DFT results

| compound | space group | case | theory | remark | result |
|---|---|---|---|---|---|
| MnSb2Se2Te2 | - | 2D sheet | vdW-DF2 | - | m_h* (harmonic average over directions) 0.327 mₑ; maximum local spin moment 4.484 Bohr magnetons |
| tetragonal ordered AlP0.2As0.8 | I-4m2 | - | DFT (PBE) | doubtful | CBM effective mass 0.35 mₑ |
| orthorhombic BaPd2SbBi | Pmm2 | (001) in-plane biaxial strain of -2.4% | DFT (PBE) | - | density of electronic states g(E) within roughly 0.2 eV on either side of the Fermi level 0.558 states/eV per atom; strain energy 7.380 meV/atom; mean biaxial stress (tension positive) -1.988 GPa |
| Co2PdSi6 | P-3m1 | - | DFT (PBEsol) | - | theoretical density 5.364 g/cm³; mean nearest-neighbor separation 2.291 Å; unit-cell parameter a 3.775 Å; unit cell dimension c 9.850 Å; mean Pd-site bond distance (CN = 8) 2.489 Å |
| tetragonal KNbO2S | P4mm | ε_biax = +4.5% in the (001) plane, all other strains zero | HSE06@PBE | - | calculated VBM–CBM gap 3.33 eV |
| tetragonal AlTaSe4 | I4_1md | - | DFT (r2SCAN) | - | theoretical density 6.230 g/cm³; mean nearest-neighbor separation 2.502 Å; unit-cell parameter a 8.645 Å; unit cell dimension c 7.473 Å; mean Se-site bond distance (CN = 3) 2.558 Å |
| Mg2GeSiN4 | Pc | -1.5% uniaxial strain along [001] | DFT (PBE) | - | mean atomic volume 11.3 Å3/atom |
| rhombohedral La2NP | R-3m | (0001) in-plane biaxial strain of -4.5% | DFT (PBE) | - | mean atomic volume 21.6 Å3/atom |